Computed values

formula	symmetry	theory	remark	E_mix (ref. Al2AsSb and Al2PSb, both P3m1) [meV atom⁻¹]
Al6As2PSb3	P31m	DFT (LDA)	doubtful: it includes the strain energy of another functional's geometry	-1.149